Calculated properties

* Mg₂ZnS₃ in Cc, europium incorporated on the zinc sublattice: HSE06 (1+/0) CTL above the VBM 1.02 eV, (1+/0) CTL below the CBM 3.08 eV
* TeSe₅ in C2, tellurium-site vacancy: HSE06 (remark: From another starting structure this defect rearranged the whole cell, so a lower form exists, its energies are upper limits, and its levels may be wrong) (2+/1+) CTL above the VBM 0.11 eV, (2+/1+) CTL below the CBM 1.27 eV, (1+/0) CTL above the VBM 0.40 eV, (1+/0) CTL below the CBM 0.98 eV, (0/1-) CTL above the VBM 0.44 eV, (0/1-) CTL below the CBM 0.94 eV
* zincblende zinc(II) selenide in F4̄3m, selenium self-interstitial: HSE06 (1+/0) CTL above the VBM 0.49 eV, (1+/0) CTL below the CBM 1.92 eV
* B4 zinc(II) oxide, pair made of magnesium incorporated on the zinc sublattice and tin incorporated on the zinc sublattice: PBE0 (2+/1+) CTL above the VBM 2.71 eV